Mg2Sn5GeO8 (space group Pm) was studied in PBEsol (remark: doubtful: the cell and its end members may not have kept one structure), where its mixing energy relative to MgSn3O4 and MgGe3O4 in the P21/m structure equals 4.681 meV per atom.